Computed values

HSE06 + SOC run on GaN/In0.1875Al0.25Ga0.5625N interface grown on GaN(10−10) (remark: this method failed a lab check: barrier for holes) finished: valence band lineup (GaN measured from In0.1875Al0.25Ga0.5625N) = 0.0589 eV
HSE06 + SOC run on Si0.125Ge0.875/GaP0.625Sb0.375 on Ge(110) finished: valence band lineup (Si0.125Ge0.875 measured from GaP0.625Sb0.375) = 0.237 eV, theoretical bandgap of Si0.125Ge0.875 = 0.767 eV
a dielectric-dependent hybrid + SOC run on SrZr0.5Ti0.5O3/KNbO3 interface grown on SrHf0.5Sn0.5O3(001) finished: valence band lineup (SrZr0.5Ti0.5O3 measured from KNbO3) = -0.465 eV, theoretical bandgap of SrZr0.5Ti0.5O3 = 4.47 eV, theoretical bandgap of KNbO3 = 2.76 eV
HSE06 + SOC run on In0.5625Al0.1875Ga0.25As0.0625P0.6875Sb0.25/InP interface grown on InP(001) finished: valence band lineup (In0.5625Al0.1875Ga0.25As0.0625P0.6875Sb0.25 measured from InP) = 0.377 eV, theoretical bandgap of In0.5625Al0.1875Ga0.25As0.0625P0.6875Sb0.25 = 1.20 eV, theoretical bandgap of InP = 1.38 eV